[GGA-PBEsol] RuIr8, (110)-oriented film, about 12 Å thick ({100} on the underlying cubic axes), with Ni for the outermost Ir: WF = 4.81 eV
[r2SCAN meta-GGA] HfNb2Mo8 (C2/m), (001) surface, 13.7 Å film: WF = 3.70 eV